Computed values

crystal  symmetry  case  theory  HSE06 exfoliation energy per unit area with many-body dispersion (MBD-FI) [meV/Å²]
ZrSiTe (zirconium silicon telluride)  P4/nmm  scheme: MBD-FI, parts: layers  HSE06+MBD-FI  30.1